Computed values

## hafnium tin oxide HfSn$_{3}$O$_{8}$ (space group C222), cell parameters taken from HfTi$_{3}$O$_{8}$
DFT (r2SCAN) results
CBM effective mass: 0.37 m0

## indium gold antimonide In$_{2}$AuSb$_{3}$ (space group Imm2)
PBE+D3 results
formation enthalpy: 0.04 eV per atom